First-principles data

Q: What does HSE06 hybrid DFT give for cubic Cu₃InSe₄Ti [P4̄3m, #215]?
A: The formation energy per atom is -0.60 eV atom⁻¹.